Simulation summary

| Formula | Case | Method | Remark | Result |
|---|---|---|---|---|
| iodine transfer from adsorbed SiBr3I to the Si-terminated (10-11) surface of hexagonal MoSi2 to form adsorbed SiBr3 | - | harmonic transition-state theory on rev-vdW-DF2 | this method missed its lab check on barriers; the surface itself rearranges | log10 of the forward rate constant in s⁻¹ (200 °C) 10.6; log10 of the forward rate constant in s⁻¹ (300 °C) 11.0; log10 of the forward rate constant in s⁻¹ (400 °C) 11.2; log10 of the backward rate constant in s⁻¹ (300 °C, per site at unit coverages) 0.3; log10 of the reaction probability per collision from the gas (300 °C) -1.5 |
| α-cristobalite SiO2(101) surface with 4.9 single silanol groups per nm² | F atom (bonded to Si of the surface) of reacted GeF4 (split into F3GeHO (with OH from the slab, with no bond to the surface) and F (on Si)), θ = 0.61 nm⁻² | PBEsol ΔSCF on r2SCAN+rVV10 geometries | its lab check passed, but had no case like this; other products may be lower | core-level F 1s binding energy (from the vacuum level of the adsorbate-free surface, calibrated to one measured line) 692.44 eV |
| amorphous indium gallium zinc oxide with an atomic ratio of In:Ga:Zn = 4:1:1 | Ga atom (neighbours O at 1.89, 1.91, 1.93 and 2.05 Å; nearest metal Ga at 2.86 Å; 1.9 Å from the defect) with the most spin in its sphere at an O vacancy holding one H (charge 0; as H on metal; the missing O was bonded to 3 In and 1 Zn; nearest metals In at 1.9 Å, Ga at 1.9 Å, In at 2.5 Å, In at 3.0 Å and Zn at 3.0 Å) | HSE06 on r2SCAN geometries | not checked against measurements; a learned potential made the glass; the structure isn't a minimum in HSE06; it may ionize in a larger cell; this method's Ga and In couplings were 30 to 70% too small in two measured radicals; the isotropic part lacks core polarization; this form is never the stable one in HSE06 | isotropic ⁶⁹Ga hyperfine coupling 1123 MHz; principal ⁶⁹Ga hyperfine value (smallest in size) 1070 MHz; principal ⁶⁹Ga hyperfine value (middle in size) 1071 MHz; principal ⁶⁹Ga hyperfine value (largest in size) 1228 MHz |
| adsorbate-free Co(0001) surface | ordered monolayer of the alcohol C4H10O (R-OH → RO* + ½ H2, R = butyl), Γ = 3.81 molecules nm⁻², 1/cell | optB88-vdW on rev-vdW-DF2 geometries | this kind of calculation missed its lab check; such changes were mostly too negative; noisy by about 0.05 eV | change in work function on coating -1.81 eV |
| (0001)-oriented α-Al2O3 with its surface hydroxylated to 15.3 bridging OH per nm² | reacted HCl (split into Cl (with no bond to the surface) and H (on O)), θ = 0.73 nm⁻² | r2SCAN on r2SCAN+rVV10 geometries | other products may be lower | shift of the vacuum level by the adsorbate (relative to the adsorbate-free surface) 1.08 eV |
| loss of one H atom from adsorbed CHOH to the surface, forming HCO* and H*, on Al-terminated RuAl(100) | - | rev-vdW-DF2 | this method missed its lab check | activation barrier from the adsorbed reactant 0.62 eV |
| aqueous-phase Si–O bond scission in the SiO2 cluster model Si(OSiH3)2F-OSiH3 by HF in the presence of H3PO4 | 3 more waters included explicitly, 1 mol dm⁻³ etchant with its components already associated, proceeds associatively | r2SCAN-D4/SMD//B3LYP-D4 | this method missed its lab check; in ωB97M-V/SMD it lies below a neighboring minimum, so is no barrier from that side | Gibbs energy of the second transition state relative to the separated reactants (H transfer, 25 °C) 38.6 kJ/mol |
| non-crystalline In-Ga oxide of metal composition In:Ga = 1:1 | O atom (bonded to 2 In and 2 Ga; 3.29 Å from the defect) at an O vacancy holding one H (charge -1; as H on metal; the missing O was bonded to 3 In and 1 Ga; nearest metals Ga at 1.7 Å, In at 1.8 Å, In at 2.5 Å, Ga at 3.6 Å and Ga at 3.7 Å) | r2SCAN meta-GGA | not checked against measurements; a learned potential made the glass; metals trap two of the electrons, and in HSE06 such forms are almost never as stable as charge +1; without the cell's charged background, about 0.2 eV higher per unit of positive charge; with the core hole its sign may differ | initial-state O 1s binding-energy shift (relative to its element's mean in the defect-free film) 0.47 eV; initial-state O 1s binding-energy shift (relative to the same atom without the defect) 0.05 eV |
| bare Mo(110) | Al atom (bonded to 3 Cl, and to 2 Mo of the surface) of intact adsorbed AlCl3, coverage 0.89 per nm² | r2SCAN on r2SCAN+rVV10 geometries | at best metastable, as a reacted form is lower | Bader charge of Al (ground state) 1.91 e; Bader charge of Al (with the core hole, counting its charge) 1.29 e; adsorbate's gain of Bader electrons with the core hole (which overstates the charge transfer) 1.34 |
| bare TiN(100) | WCl5 adsorbed on a full inhibitor layer of acetylacetone (enol) (bound by Hacac → C5H7O2* + ½ H2; 3.4 per nm²), 1.78 nm² cell | transition-state theory on rev-vdW-DF2//r2SCAN+rVV10 | not checked against measurements; each molecule is taken to wait as the bound ion; the adsorbed precursor is ionized, so this holds only at about one per cell; with estimated vibrations | Arrhenius activation energy of molecular desorption (400 °C) 1.25 eV; log10 of the rate constant of molecular desorption in s⁻¹ (250 °C) 4.8; log10 of the rate constant of molecular desorption in s⁻¹ (400 °C) 7.6; log10 of the rate constant of molecular desorption in s⁻¹ (550 °C) 9.3 |
| non-crystalline In-Ga oxide of metal composition In:Ga = 3:1 | O atom (bonded to 3 Ga at 1.87 to 1.93 Å), non-defective cell, melt-quench realization 2 | r2SCAN meta-GGA | such values missed their lab check; a learned potential made the glass | quadrupole coupling C_Q of ¹⁷O 7.32 MHz; field-gradient asymmetry η 0.12 |
| third transition state in the aqueous cleavage of the Si-Si bond of Si(OH)F2-SiH3 (a cluster model of silicon) by F⁻ | 3 further explicit waters, etchant at 1 mol/L, associative path; at this point: 2 H transfers | B3LYP-D4/C-PCM | - | Si-Si distance (bond to the leaving group) 4.283 Å; magnitude of the imaginary frequency 237 cm-1 |
| NCCN* dissociation to CCN* + N* at the (111) surface of iridium | - | harmonic transition-state theory on rev-vdW-DF2 | this method missed its lab check on barriers | log10 of the forward rate constant in s⁻¹ (200 °C) 4.4; log10 of the forward rate constant in s⁻¹ (300 °C) 5.9; log10 of the forward rate constant in s⁻¹ (400 °C) 7.0; log10 of the backward rate constant in s⁻¹ (300 °C, per site at unit coverages) -4.0 |
| amorphous In-Ga oxide (In:Ga = 2:1) | O atom (bonded to 2 In and 2 Ga; 3.19 Å from the defect) at interstitial H (charge -1; as a hydroxyl; nearest metals In at 2.4 Å, In at 2.6 Å, In at 2.7 Å, In at 2.8 Å and Ga at 3.1 Å) | r2SCAN meta-GGA | not checked against measurements; a learned potential made the glass; metals trap two of the electrons, and in HSE06 such forms are almost never as stable as charge +1; without the cell's charged background, about 0.2 eV higher per unit of positive charge; with the core hole its sign may differ | initial-state O 1s binding-energy shift (relative to its element's mean in the defect-free film) 0.30 eV; initial-state O 1s binding-energy shift (relative to the same atom without the defect) 0.41 eV |
| the gas-phase silylation MoOCl4 + SiHCl3 → MoO(SiCl3)Cl3 + HCl | - | transition-state theory with Eckart tunneling on r2SCAN-D4//ωB97X-D3(BJ) (ωB97X-V for some structures) | not checked against measurements | log10 of the rate constant in cm³ molecule⁻¹ s⁻¹ (100 °C, high-pressure limit) -32.9; log10 of the rate constant in cm³ molecule⁻¹ s⁻¹ (200 °C, high-pressure limit) -29.1; log10 of the rate constant in cm³ molecule⁻¹ s⁻¹ (300 °C, high-pressure limit) -26.6; log10 of the rate constant in cm³ molecule⁻¹ s⁻¹ (400 °C, high-pressure limit) -24.8 |
| the gas-phase reaction SnH3(NEtMe) → SnH4 + MeN=CHMe | - | ωB97M(2)//PBE0-D3(BJ) | not checked against measurements | reaction enthalpy at 298 K 60.7 kJ/mol |